PBE predicts that CoCu3 [Cmme] (remark: doubtful: it includes the strain energy of another functional's geometry) has a heat of formation of 0.10 eV/atom.